DFT results

crystal & space group & case & method & remark & isotropic component of the ⁹¹Zr hyperfine tensor [MHz] \\
\hline
monoclinic ZrO2 & P21/c & Cr on Zr's site, charge -1, spin 3/2, about C1 symmetry, nucleus: Zr with 7 O at 2.05 to 2.31 Å, 3.3 Å from the atom with the most spin & r²SCAN on HSE06 geometries & hardly checked against measurements for such a metal; the isotropic part is numerically unsure by about 3 MHz; the isotropic part lacks core polarization; in a test radical the isotropic part was over 25% off the all-electron value & -2.37 \\